Simulation summary

Formula, Space group, Method, Energy of the cheapest swap of two unlike atoms [eV]
orthorhombic CoAl4, "Cmmm, orthorhombic", r2SCAN meta-GGA, 2.07